First-principles data

amorphous InGaZnO₄ (a-InGaZnO₄), O atom (bonded to 2 In and 2 Ga; 2.45 Å from the defect) at interstitial H (charge -1; as H on metal; nearest metals In at 1.8 Å, In at 1.8 Å, Ga at 2.7 Å, Ga at 3.1 Å and In at 3.2 Å) / HSE06 on r²SCAN geometries (remark: such values missed their lab check; a learned potential made the glass; usually not the lowest form at this charge) / quadrupole coupling C_Q of ¹⁷O 1.89 MHz